Simulation summary

Task: estimate the r2SCAN result for Ge-doped wurtzite Al₀.₆₇Sc₀.₃₃N with Ge on 12.5% of cation sites and charge-compensating vacancies on 4.17% of cation sites (relaxed lattice parameters and positions (zero stress), one Al₂₄Sc₁₆Ge₆N₄₈ SQS, no configurational averaging) (remark: the same calculation in r2SCAN+rVV10 missed its lab check).
Answer: optical dielectric constant normal to the c-axis 5.11 and ε_∞,∥ 5.32

Task: estimate the DD-PBE0 result for nitrogen substituting for oxygen in amorphous indium gallium zinc oxide (In:Ga:Zn = 4:1:1) (In–O bond distances of 2.04, 2.09 and 2.12 Å at this oxygen site before the defect is introduced) (remark: a learned potential made the glass; not checked against measurements, and a related check on crystals missed; a single hole may be bound too weakly; one site in one model).
Answer: charge-state transition level (+/0) under the CBM 0.92 eV, charge-state transition level (0/-) under the CBM 0.40 eV, charge-state transition level (+/0) referenced to the VBM 2.11 eV and charge-state transition level (0/-) referenced to the VBM 2.63 eV

Task: estimate the CCSD(T)//ωB97X-D3(BJ) result for the gas-phase dissociative electron attachment e⁻ + GaEt2 → GaEt + C2H5⁻ (remark: not checked against measurements).
Answer: thermodynamic threshold energy at 0 K 1.45 eV

Task: estimate the RPBE//rev-vdW-DF2 result for the reaction Ir(CH3C(O)CHC(CH2)O)(acac)2* → Ir(acac)2* + CH3C(O)CHC(CH2)O* on Si-terminated IrSi(011) (axes b < a < c) (acac: acetylacetonate) (remark: this method puts whole depositions too far uphill).
Answer: reaction energy at infinite separation of the adsorbed species -2.66 eV

Task: estimate the r2SCAN-D4//ωB97X-D3(BJ) result for the gas-phase dissociation GeF4(NCMe) → GeF3(NCMe) + F (NCMe: acetonitrile) (remark: not checked against measurements).
Answer: bond dissociation energy (BDE) at 0 K 5.14 eV

Task: estimate the ωB97M-V//ωB97X-D3(BJ) result for the gas-phase dissociative ionization e⁻ + TaCl4(dmp) → TaCl4 + dmp⁺ (rearranged) + 2 e⁻ (dmp: 3-dimethylaminopropyl) (remark: not checked against measurements).
Answer: thermodynamic threshold energy at 0 K 8.14 eV

Q: What does RPBE give for a single Ni adatom on Cu(100) (unreacted with the surface) (remark: the same calculation in r2SCAN+rVV10 missed its lab check)?
A: The adatom binding energy E_b, free-atom reference (positive = bound) is 2.96 eV.

Q: What does r2SCAN+rVV10 give for tricarbonyl(1,3-cyclohexadiene)ruthenium adsorbed on amorphous Al2O3 with 7.2 OH per nm² (non-dissociative adsorption, θ = 0.90 nm⁻²) (remark: not checked against measurements; one small patch, and a learned potential made the glass; the surface is metastable, as it has a lower form)?
A: The adsorption energy E_ads (negative = exothermic) is -0.94 eV.

Task: estimate the r2SCAN + a Boltzmann size-effect model result for AuAl (space group No. 11) (single-crystalline, (001) top surface, I ∥ [010], specularity parameter p = 0 at all surfaces) (remark: not checked against measurements; its bulk resistivity comes from a calculation that missed its lab check).
Answer: resistivity of a 5 nm wide square wire at 295 K 37.4 micro-ohm cm, resistivity of a 10 nm wide square wire at 295 K 25.8 micro-ohm cm and resistivity of a 20 nm wide square wire at 295 K 20.0 micro-ohm cm

Task: estimate the RPBE//rev-vdW-DF2 result for Al(C₂H₅)₃Br on Al-terminated γ-TiAl(110) (remark: the same calculation in rev-vdW-DF2 missed its lab check).
Answer: energy of formation from Al(s), HBr(g), CH₄(g) and H₂(g) 3.70 eV

Q: What does optB88-vdW//r2SCAN+rVV10 give for tricarbonyl(cycloheptatriene)molybdenum adsorbed on a full inhibitor layer of 3-hexyne (bound by hexyne → C6H9* + ½ H2; 3.4 per nm²), less one molecule per cell, on bare W(110) (1.48 nm² cell) (remark: not checked against measurements; it binds more strongly between the inhibitors)?
A: The molecular adsorption energy (negative if bound) is -0.86 eV.

Task: estimate the rev-vdW-DF2 result for Mo(HF)(NH)F₂* → Mo(NH)F₂* + HF* on the Mo/N-terminated β-Mo₂N(001) surface (remark: this method missed its lab check).
Answer: reaction barrier measured from the adsorbed reactant 0.40 eV

Q: What does PBEsol ΔSCF on r2SCAN+rVV10 geometries give for a surface Co atom (bonded to 7 Si, and to P of the adsorbate; 0.4 Å below the adsorbate-free surface's top heavy atom) beside intact adsorbed PH3 on bare CoSi2(111), ending in a Si-Co-Si trilayer (coverage 0.91 per nm²) (remark: its lab check passed, but had no case like this)?
A: The ΔE_B(Co 2p3/2) relative to the substrate line is 0.05 eV.

Task: estimate the PBEsol result for silicon-doped ZrO₂, antipolar orthorhombic phase (Pbca), dopant concentration 6.25% of cation sites (polar-phase (001) in-plane lattice, ε_∥ = +1%, this phase in its lowest-energy epitaxial orientation, single quasirandom Zr₃₀Si₂O₆₄ supercell) (remark: not checked against measurements).
Answer: shortest pseudocubic lattice parameter 4.951 angstrom, intermediate pseudocubic lattice constant 5.089 angstrom and longest pseudocubic lattice parameter 5.343 angstrom

Q: What does RPBE//rev-vdW-DF2 give for TiI₂* → TiI* + I* on the Si-terminated C54-TiSi₂(111) surface?
A: The reaction barrier measured from the adsorbed reactant is 0.18 eV.

Task: estimate the CCSD(T)//ωB97X-D3(BJ) result for the gas-phase EI fragmentation CoOI + e⁻ → [CoO]⁺ + I + 2e⁻ (remark: not checked against measurements).
Answer: thermodynamic threshold energy at 0 K 11.44 eV

Q: What does HSE06 on r2SCAN geometries give for a Zn atom (bonded to 4 O at 1.90 to 2.08 Å) in amorphous In-Zn oxide (In:Zn = 2:1) (defect-free, quenched sample 2) (remark: such values missed their lab check; a learned potential made the glass; the sign means little, as η is near 1)?
A: The ⁶⁷Zn quadrupole coupling constant (C_Q) is 24.5 MHz.

Q: What does r2SCAN+rVV10 give for CH₃I/α-cristobalite SiO₂(101), single-silanol density 4.9 nm⁻² (non-dissociative adsorption, θ = 0.61 nm⁻²)?
A: The O-H(surf)···I hydrogen bond length (shortest, H···I) is 2.73 angstrom, the largest I-C bond length change, adsorbed minus free molecule is 0.006 angstrom and the largest C-H bond length change, adsorbed minus free molecule is 0.002 angstrom.

Q: What does r2SCAN give for HfO₂:Dy (Pca2₁, 12.5% cation-site substitution, 3.12% of O sites vacant for charge balance) (0 GPa, one Hf₂₈Dy₄O₆₂ quasirandom supercell, spatially uniform +P to −P switching, tetragonal pathway) (remark: the same calculation in r2SCAN+rVV10 missed its lab check; real films switch at far lower fields)?
A: The E_c (intrinsic, max. path slope, forward) is 10.3 MV/cm and the backward intrinsic coercive field (maximum-slope estimate from the switching path) is 2.9 MV/cm.

Q: What does HSE06 on r2SCAN+rVV10 geometries give for polar orthorhombic (Pca21) Hf0.5Zr0.5O2 with Zn on 6.25% of the cation sites and compensating vacancies on 3.12% of the O sites (stress-free, one quasi-random Hf15Zr15Zn2O62 cell, uniform polarization reversal with oxygen crossing the cation planes, through Pbcm)?
A: The theoretical band-gap energy (at the transition state) is 4.77 eV.

Q: What does ωB97X-D3(BJ) give for gaseous Ba(OH)⁻ (singlet, anion of: hydroxobarium)?
A: The Ba–O distance is 2.252 angstrom.

Q: What does ωB97X-D3(BJ) give for gaseous Se(vinyl)⁺ (singlet, rearranged, cation of: vinylselenium) (remark: a ground state's spin is unsure)?
A: The zero-point energy is 1.141 eV, the lowest normal-mode frequency (harmonic) is 501 cm⁻¹ and the highest ν_harm is 3247 cm⁻¹.

Task: estimate the r2SCAN+rVV10 result for a substrate-free Hf₀.₅Zr₀.₅O₂ film 8 cation layers thick, cut parallel to the (001) plane of the non-polar Pbcn crystal (indexing cell: 5.0 × 5.7 × 5.2 Å, cation order: alternating Hf/Zr planes, adsorbates: none) (remark: this method missed its lab check).
Answer: bulk-referenced out-of-plane strain between cation planes 1 and 2 (labeled from the surface, two-face average) -1.4 %, bulk-referenced out-of-plane strain between cation planes 2 and 3 (labeled from the surface, two-face average) 1.2 %, bulk-referenced out-of-plane strain between cation planes 3 and 4 (labeled from the surface, two-face average) -0.7 % and bulk-referenced out-of-plane strain between cation planes 4 and 5 (labeled from the surface, two-face average) 0.6 %

Task: estimate the LAK on r2SCAN geometries result for an O atom (bonded to 1 In, 1 Ga and 2 Zn; 3.68 Å from the defect) at interstitial H (charge -1; as a hydroxyl; nearest metals Zn at 2.5 Å, Ga at 2.7 Å, In at 2.9 Å, Ga at 3.3 Å and Ga at 3.6 Å) in underdense amorphous InGaZnO₄ of density 5.24 g/cm³ (remark: such values missed their lab check; a learned potential made the glass; metals trap two of the electrons, and in HSE06 such forms are almost never as stable as charge +1; includes a lasting rearrangement of the glass).
Answer: electric quadrupole coupling constant C_Q of the O-17 nucleus 2.84 MHz